First-principles data

## zinc-blende GaAs (F-43m), As on Ga's site next to a vacancy of Ga, charge -2, spin 1/2, about Cs symmetry, nucleus: As with 2 Ga at 2.47 Å and 1 As at 2.50 Å, 4.36 Å from the atom with the most spin
PBEsol on HSE06 geometries results
quadrupole coupling constant e²qQ/h of ⁷⁵As: 146 MHz
N↑ − N↓ in the atom's Voronoi cell: 0.095 electrons

## C (Fd-3m), As on C's site next to interstitial C, charge 0, spin 1/2, about Cs symmetry, nucleus: As with 5 C at 1.79 to 2.01 Å, part of the defect, 2.41 Å from the atom with the most spin
r²SCAN on HSE06 geometries results
remark: its atoms moved far from the named sites
quadrupole coupling constant e²qQ/h of ⁷⁵As: -35.4 MHz
N↑ − N↓ in the atom's Voronoi cell: 0.004 electrons

## alpha-gallium mononitride, As_N-As_N associate, charge +1, spin 1/2, about Cs symmetry, nucleus: As with 4 Ga at 2.28 to 2.34 Å, part of the defect and with the most spin, mean of 2 alike
DD-PBE0 on HSE06 geometries results
quadrupole coupling constant e²qQ/h of ⁷⁵As: 141 MHz
N↑ − N↓ in the atom's Voronoi cell: 0.264 electrons